First-principles data

Compound & Case & Theory & Remark & Result \\
\hline
bare AlN(10-10) surface & surface N atom (bonded to 4 Al; 0.1 Å below the adsorbate-free surface's top heavy atom; one of 2 alike) beside reacted WF6 (split into F4W (on Al and N) and 2 × F (on Al)), 1.08 nm⁻² coverage & r2SCAN on r2SCAN+rVV10 geometries & other products may be lower & ground-state Bader charge of N -2.39 e; q_Bader(N) with the core hole (hole charge included) -1.75 e \\
amorphous indium gallium oxide with an atomic In:Ga ratio of 1:2 & H atom (neighbours Ga at 1.79 Å (which has 3 O), Ga at 2.16 Å (4 O); nearest O at 2.32 and 2.51 Å; H at 0.910 Å) at an O vacancy holding two H (charge +1; as H2; the missing O was bonded to 4 Ga; nearest metals Ga at 1.9 Å, Ga at 2.2 Å, Ga at 2.3 Å, Ga at 2.3 Å and Ga at 3.3 Å) & LAK on r2SCAN geometries & a learned potential made the glass; this form is never the stable one in HSE06 & s-like net spin within the atom's PAW radius 0.030 electrons \\
Ru(CO)4 on the Al-terminated (100) surface of RuAl & - & rev-vdW-DF2 & - & zero-point energy change on adsorption (ΔZPE) -0.01 eV; Bader net charge Q_ads -1.79 e; adsorption-induced work function shift Δφ for a surface area of 1.07 nm² per adsorbate 1.61 eV; ω_max of the adsorbate (harmonic) 1978 cm⁻¹ \\
amorphous indium gallium oxide with an atomic In:Ga ratio of 1:1 & In atom (bonded to 5 O at 2.05 to 2.19 Å) (the higher in coupling of 2 such), defect-free, melt-quenched sample 3 & r2SCAN with semicore states & such values missed their lab check, which had only other elements; a learned potential made the glass & ¹¹⁵In C_Q 289 MHz \\